Q: What does DFT (PBE) give for ordered Cd$_{0.75}$Zn$_{0.25}$S (P3m1, no. 156) (under biaxial strain of -2.4% in the (0001) plane)?
A: The electron band mass is 0.13 m0.

Q: What does DFT (PBE) give for LuAlTa2O8 (P2)?
A: The electron band mass is 2.65 m0.

Task: estimate the optB88-vdW result for ordered PbS$_{0.25}$Se$_{0.5}$Te$_{0.25}$ (Pm, no. 6).
Answer: electron band mass 0.29 m0

Task: estimate the DFT (PBEsol) result for Sc5In2N7 (C2/m).
Answer: electron band mass 0.38 m0

Q: What does r²SCAN+D3(BJ) give for AlInPCl (R3m, no. 160)?
A: The electron band mass is 0.37 m0.

Task: estimate the r2SCAN meta-GGA result for Ti$_{3}$Sr$_{2}$BaO$_{9}$ (P$\bar{3}$m1, no. 164).
Answer: electron band mass 0.61 m0

Task: estimate the WC result for ordered Sc$_{0.25}$In$_{0.25}$Al$_{0.5}$N (P2/m, no. 10) (remark: doubtful).
Answer: electron band mass 0.53 m0

Q: What does WC give for cubic perovskite AlLaO$_{3}$ (uniaxial [110] strain of +3%)?
A: The electron band mass is 0.55 m0.

Task: estimate the r2SCAN meta-GGA result for HfAl$_{2}$SrO$_{6}$ (P4/mmm, no. 123) (P = 3 GPa).
Answer: electron band mass 0.61 m0

Q: What does PBEsol+D3 give for ordered Cd$_{0.5}$Zn$_{0.5}$S$_{0.5}$Se$_{0.5}$ (P3m1, no. 156) (ε$_{biax}$ = +1.5% in the (0001) plane, all other strains zero)?
A: The electron band mass is 0.09 m0.

Q: What does DFT (PBEsol) give for Zn$_{3}$Pb$_{2}$S$_{4}$Se (R3m, no. 160)?
A: The electron band mass is 0.58 m0.

Task: estimate the DFT (PBE) result for Y$_{2}$O$_{3}$ (P2$_{1}$/m, no. 11) (under biaxial strain of -0.75% in the (010) plane).
Answer: electron band mass 0.98 m0

Q: What does DFT-LDA give for ilmenite SnMgO$_{3}$?
A: The electron band mass is 0.30 m0.

Q: What does revPBE+D3(BJ) give for CdSbSe3 (C2/m)?
A: The electron band mass is 0.12 m0.

Q: What does DFT (PBEsol) give for NiMnF$_{4}$ (Cmmm, no. 65) (under biaxial strain of -2% in the (001) plane) (remark: doubtful)?
A: The electron band mass is 1.81 m0.

Q: What does GFN1-xTB (tight binding) give for 24R-SiC (P = 16 GPa)?
A: The electron band mass is 0.59 m0.
Measurements on SiC (α, wurtzite, P63mc) at ambient pressure find an electron mass of 0.6 m_e.

Task: estimate the DFT-LDA result for Pb$_{3}$MgO$_{4}$ (P4mm, no. 99).
Answer: electron band mass 0.37 m0

Q: What does PW91 give for GeHf$_{2}$O$_{6}$ (C222, no. 21)?
A: The electron band mass is 0.66 m0.

Task: estimate the mBJ result for ordered Sc$_{0.75}$In$_{0.25}$N (P$\bar{4}$3m, no. 215) (under biaxial strain of -0.5% in the (111) plane).
Answer: electron band mass 0.38 m0

Task: estimate the DFT (PBEsol) result for MgZnSeTe (Pmm2) (+1% biaxial strain in the (001) plane).
Answer: electron band mass 0.13 m0

Task: estimate the DFT (PBEsol) result for ordered SrZr$_{0.5}$Ti$_{0.5}$O$_{3}$ (P4mm, no. 99).
Answer: electron band mass 0.63 m0

Task: estimate the DFT (PBE) result for ordered Hf$_{0.5}$Zr$_{0.5}$S$_{2}$ (P2/m, no. 10) (under biaxial strain of +2% in the (100) plane) (remark: doubtful).
Answer: electron band mass 0.66 m0

Q: What does DFT-LDA give for Pd$_{3}$P$_{2}$S$_{8}$ (P$\bar{3}$m1, no. 164) (under biaxial strain of -1.5% in the (0001) plane)?
A: The electron band mass is 0.99 m0.

Q: What does DFT (PBE) give for B$_{2}$NP (R3m, no. 160)?
A: The electron band mass is 0.41 m0.